First-principles data

amorphous SiO2 with 4.1 OH per nm², reaction [C2H2N3]* + MoO2Cl2 → Cl* + [C2H2N3]MoO2Cl at a full inhibitor layer of 1,2,4-triazole (bound by triazole + OH* → C2H2N3* + H2O; 3.4 per nm²), less one molecule per cell,, 1.45 nm² cell, gas at 10 Pa by transition-state theory on rev-vdW-DF2//r2SCAN+rVV10 (remark: not checked against measurements; one patch of a glass that a learned potential made; the slab has a lower form; with estimated vibrations) → lg(r_net / s⁻¹) per site, competing pathways excluded, T = 250 °C -2.6, lg(r_net / s⁻¹) per site, competing pathways excluded, T = 400 °C -2.2, lg(r_net / s⁻¹) per site, competing pathways excluded, T = 550 °C -1.9
clean Mo(110), reaction C4H7O* → C3H7* + CO* at a full inhibitor layer of butanoic acid (bound by nPrCOOH → C4H7O* + O* + ½ H2; 3.9 per nm²), 1.54 nm² cell by transition-state theory on optB88-vdW//r2SCAN+rVV10 (remark: r2SCAN+rVV10 missed its lab check on layers' densities and losses; faster ways of decomposing weren't searched; the product can fall back, so it assumes a further step that takes 1 s; the products may lie far above their lowest places) → lg(r_net / s⁻¹) per site, competing pathways excluded, T = 150 °C -16.0, lg(r_net / s⁻¹) per site, competing pathways excluded, T = 250 °C -13.0, lg(r_net / s⁻¹) per site, competing pathways excluded, T = 350 °C -10.9, lg(r_net / s⁻¹) per site, competing pathways excluded, T = 450 °C -9.4